Calculated properties

Compound & Space group & System & Theory & Remark & Result \\
\hline
aqueous half-reaction [Ti(NH3)(H2O)6]⁴⁺ + e⁻ ⇌ [Ti(NH3)(H2O)5]³⁺ + H2O & - & - & r2SCAN-D4/SMD//B3LYP-D4 with 12 explicit outer waters & the method's mean absolute error on like measurements is 0.30 V & standard reduction potential vs SHE 0.50 V \\
zinc-blende GaAs & F-43m & C on As's site next to a vacancy of As, charge +1, spin 1/2, about Cs symmetry, nucleus: Ga with 4 As at 2.45 to 2.48 Å, 4.0 Å from the atom with the most spin, mean of 2 alike & DD-PBE0 on HSE06 geometries & this charge is never the stable one & net spin on the atom (in its Voronoi cell) 0.015 electrons \\
MoF$_{6}$ on NH-terminated θ-TaN(0001), a complete NH layer occupying the next N sites & - & intact molecule, surface coverage 1.12 nm^-2 & r2SCAN+rVV10 & not checked against measurements; an idealized termination; a bond of the surface opens & adsorption energy (negative if bound) -1.91 eV \\
SiH$_{2}$CH$_{3}$ on the Si-terminated PtSi(011) surface (axes b < a < c) with a precoverage of 15.8 Si per nm² & - & simulation cell of 1.58 nm² in the surface plane & rev-vdW-DF2 & this method missed its lab check on clean surfaces; the surface itself rearranges; the layer rearranges into a lower form than its reference; the search may have missed a lower arrangement of the layer & formation energy (against CH4(g), SiH4(g) and H2(g)) -0.72 eV; change in adsorption energy from the clean surface (positive if weaker) 0.05 eV \\